Sr2Pt3Sn [No. 166] / r2SCAN / absorption of a small sphere in water (400 to 700 nm): 28 μm²/μm³ / absorption of a small sphere in water (700 to 1350 nm): 4.6 μm²/μm³
HfZr4Zn3 [P4/mmm] / r2SCAN / absorption of a small sphere in water (400 to 700 nm): 13 μm²/μm³ / absorption of a small sphere in water (700 to 1350 nm): 5.2 μm²/μm³
Cu2AuAsS4 [No. 121] / r2SCAN / absorption of a small sphere in water (400 to 700 nm): 9.3 μm²/μm³ / absorption of a small sphere in water (700 to 1350 nm): 6.7 μm²/μm³
Hf2Nb2C3 [No. 12] / r2SCAN / absorption of a small sphere in water (400 to 700 nm): 13 μm²/μm³ / absorption of a small sphere in water (700 to 1350 nm): 5.6 μm²/μm³
Cu2AgAu9 [P4/mmm] / r2SCAN / absorption of a small sphere in water (400 to 700 nm): 31 μm²/μm³ / absorption of a small sphere in water (700 to 1350 nm): 0.88 μm²/μm³
La3Ag2Al7 [No. 166] / r2SCAN / absorption of a small sphere in water (400 to 700 nm): 12 μm²/μm³ / absorption of a small sphere in water (700 to 1350 nm): 3.8 μm²/μm³
TlCu6S4 [I4/mmm] / r2SCAN / absorption of a small sphere in water (400 to 700 nm): 7.4 μm²/μm³ / absorption of a small sphere in water (700 to 1350 nm): 4.9 μm²/μm³
LaIrIn5 [No. 123] / r2SCAN / absorption of a small sphere in water (400 to 700 nm): 16 μm²/μm³ / absorption of a small sphere in water (700 to 1350 nm): 5.4 μm²/μm³